DFT results

According to LDA, a neutral Cu-on-S antisite in Cs2Cu2SSe in Amm2 (36-atom cell, from the pure elements) (remark: doubtful: it includes the strain energy of another functional's geometry) has a defect formation enthalpy ΔHf of 4.94 eV.